First-principles data

- IGZO (space group R3m, no. 160), Al atom occupying an In lattice site, ordered model, neutral, 1e20 defects/cm³, 300 K, relaxation-time approximation: r²SCAN + T-matrix and Boltzmann transport (remark: this method missed its lab check; the real, disordered material conducts heat much less well) MFP at the 50% point of the phonon thermal conductivity accumulation function 170 nm